DFT results

- clean (111) surface of iridium, reaction Ru(tmm)(CO)3 → Ru(tmm)(CO)2* + CO* (Ru(tmm)(CO)3 = tricarbonyl(trimethylenemethane)ruthenium), 1.02 nm² cell: RPBE//r²SCAN+rVV10 (remark: r2SCAN+rVV10 missed its lab check on barriers; the adsorbed molecule has a nearly broken bond) activation barrier (from the adsorbed state) 0.35 eV
- Si(100)-(2×1):H with one H on each dimer atom, etch step (*Si)SiF3 → *SiF + SiF2(g) (SiF2 leaving; once the site has reacted with 2 HF), 1.18 nm² cell: ωB97M-V//r²SCAN+rVV10 (remark: r2SCAN+rVV10 missed its lab check on barriers) activation barrier 2.11 eV, reverse barrier (from the adsorbed products) 0.57 eV, overall barrier (largest rise from any state to a later one, desorption included) 2.11 eV
- bare Cu(111), reaction thiophene → C4H4S* (with its ring open), 0.88 nm² cell: optB88-vdW//r²SCAN+rVV10 (remark: r2SCAN+rVV10 missed its lab check on barriers) activation barrier (from the adsorbed state) 0.98 eV, transition-state energy (relative to the separated reactants) 0.34 eV
- amorphous Si$_3$N$_4$ film surface with NH$_2$ and NH site densities of 4.3 and 4.3 nm⁻², respectively, reaction N-H* + GeH4 → N-GeH3* + H2, 1.16 nm² cell: rev-vdW-DF2//r²SCAN+rVV10 (remark: r2SCAN+rVV10 missed its lab check on barriers; its edge-sharing tetrahedra may be unusually reactive; one patch of a glass that a learned potential made; the slab has a lower form) activation barrier (from the adsorbed state) 1.87 eV, transition-state energy (relative to the separated reactants) 1.57 eV
- 4H-polytype SiC, (0001) surface with bilayer steps, remaining dangling bonds terminated by H, reaction H2(g) + Cl* → H* + HCl(g) (exchange with a surface group; the two bonds swap partners) at a surface C atom at a step's edge, a neighbouring C bears H, 2.62 nm² cell: HSE06-D3(BJ)//r²SCAN+rVV10 with a ωB97M-V cluster correction (remark: not checked against measurements; other bonds change too) activation barrier (from the adsorbed state) 3.05 eV, transition-state energy (relative to the separated reactants) 2.98 eV, reverse barrier (from the adsorbed products) 4.38 eV
- TiN(111), with a full layer of O in the places of the next N, and H on one O in three, reaction O-H* + Ru(tmm)(CO)3 → O-Ru(CO)3(tmm·H)* (Ru(tmm)(CO)3 = tricarbonyl(trimethylenemethane)ruthenium), 0.93 nm² cell: rev-vdW-DF2//r²SCAN+rVV10 (remark: r2SCAN+rVV10 missed its lab check on barriers; a structure isn't fully relaxed; the saddle may be that of another motion) activation barrier (from the adsorbed state) 1.53 eV, transition-state energy (relative to the separated reactants) 0.93 eV
- a-SiO$_2$ with 4.1 Si-CH$_3$ groups/nm², etch step (*O)3Si(CH3) + HF(g) + H2O(g) → (*O)3SiF + CH4(g) + H2O(g) (HF replacing CH3, with H2O as the proton's relay), at the Si that starts bonded to O at 1.61, O at 1.64, O at 1.66 and C at 1.84 Å, whose 1.84 Å bond breaks, 1.45 nm² cell: HSE06-D3(BJ)//r²SCAN+rVV10 with a ωB97M-V cluster correction (remark: r2SCAN+rVV10 missed its lab check on barriers; a lower path may exist; may include the release of crowding strain; one patch of a glass that a learned potential made; one site of one small amorphous model) activation barrier (from the adsorbed state) 2.56 eV, transition-state energy (relative to the separated reactants) 1.67 eV, reverse barrier (from the adsorbed products) 3.78 eV
- hydroxylated monoclinic HfO2(-111), with 2.3 terminal OH and 2.3 bridging OH per nm², reaction O-H* + Ta(NtBu)(NEt2)3 → O-Ta(NtBu)(NEt2)2* + HNEt2 (first ligand exchange), 1.31 nm² cell: RPBE//r²SCAN+rVV10 (remark: r2SCAN+rVV10 missed its lab check on barriers) activation barrier (from the adsorbed state) -0.10 eV, transition-state energy (relative to the separated reactants) 1.54 eV, reverse barrier (from the adsorbed products) 0.41 eV, overall barrier (largest rise from any state to a later one, desorption included) 1.64 eV
- Ge(100)-(2×1), with one Cl on each dimer atom, etch step (*Ge)2(*GeCl)GeCl → the surface without it + GeCl2(g) (GeCl2 leaving, with its neighbour's Cl), 1.28 nm² cell: r²SCAN+rVV10 (remark: this method missed its lab check on barriers; a lower path may exist; for the first to leave a perfect terrace; the products lie above the transition state; the saddle covers only part of the step) activation barrier 2.67 eV, overall barrier (largest rise from any state to a later one, desorption included) 3.69 eV
- hydroxylated α-Al2O3(0001), with 15.3 bridging OH per nm², reaction O-H* + RuCp2 → O-Ru(C5H5)* + CpH (first ligand exchange), 1.37 nm² cell: ωB97M-V//r²SCAN+rVV10 (remark: r2SCAN+rVV10 missed its lab check on barriers; a lower path may exist) activation barrier (from the adsorbed state) 3.78 eV, transition-state energy (relative to the separated reactants) 2.90 eV, reverse barrier (from the adsorbed products) 0.20 eV
- NH$_2$/H-terminated GaN(10-10), with one NH$_2$ per surface Ga and one H per surface N, reaction NH2* + aniline → NHPh* + NH3 (surface group's replacement), 0.99 nm² cell: ωB97M-V//r²SCAN+rVV10 (remark: not checked against measurements) activation barrier (from the adsorbed state) 1.49 eV, transition-state energy (relative to the separated reactants) 0.76 eV, reverse barrier (from the adsorbed products) 1.47 eV, overall barrier (largest rise from any state to a later one, desorption included) 1.49 eV
- Cu2O(100) with 5.6 bridging OH per nm² (a model of copper's native oxide), reaction RuCpEt(CO)2 → Ru(C5H5)Et(CO)* + CO (RuCpEt(CO)2 = dicarbonyl(cyclopentadienyl)(ethyl)ruthenium), 1.43 nm² cell: rev-vdW-DF2//r²SCAN+rVV10 (remark: r2SCAN+rVV10 missed its lab check on barriers; a lower path may exist) activation barrier (from the adsorbed state) 1.82 eV, transition-state energy (relative to the separated reactants) 1.17 eV
- Mo(110), with half a layer of O in threefold hollows (2×1), reaction SiMe3(NMe2) → SiMe3* + NMe2* (SiMe3(NMe2) = (dimethylamino)trimethylsilane), 1.12 nm² cell: RPBE//r²SCAN+rVV10 (remark: r2SCAN+rVV10 missed its lab check on barriers) activation barrier (from the adsorbed state) 0.98 eV, transition-state energy (relative to the separated reactants) 1.84 eV
- Si$_{0.5}$Ge$_{0.5}$(100)-2×1 capped with one F per dimer atom, etch step (*Ge)2SiF2 + HF(g) → (*Ge)SiF3 + *GeH (HF breaking the Si-Ge back bond; once the site has reacted with 1 F2), at a site where one Si atom starts bonded to F at 1.58, F at 1.59, Ge at 2.37, Ge at 2.37 Å, 1.22 nm² cell: r²SCAN+rVV10 (remark: this method missed its lab check on barriers; one random arrangement of the alloy) activation barrier (from the adsorbed state) 1.38 eV, transition-state energy (relative to the separated reactants) 0.84 eV, reverse barrier 1.97 eV
- H$_{12}$Si$_{108}$ model of a-Si:H with 10% H, reaction Si-Si + HF → Si-F + H-Si of one molecule with one Si-Si bond, at the bond with the lowest transition state found: rev-vdW-DF2 on r²SCAN+rVV10 geometries (remark: barely checked against measurements; a learned potential made the glass; probably about 0.2 eV too low, to judge by coupled cluster on molecules) activation barrier (from the molecule's lowest state beside the bond) 0.19 eV
- amorphous WO$_3$ surface bearing 4.1 OH groups per square nanometer, a model of the native oxide on W metal, reaction C2H5O* + H* → EtOH at a full inhibitor layer of ethanol (bound by EtOH + OH* → C2H5O* + H2O; 3.4 per nm²), 1.46 nm² cell: HSE06-D3(BJ)//r²SCAN+rVV10 (remark: r2SCAN+rVV10 missed its lab check on layers' densities and losses; may be too low, as electrons probably enter the slab's coarsely sampled conduction band; one patch of a glass that a learned potential made) activation barrier 0.30 eV, reaction energy (to the adsorbed products) 0.23 eV, reaction energy (to the separated products) 2.03 eV, desorption energy of the gaseous product 1.80 eV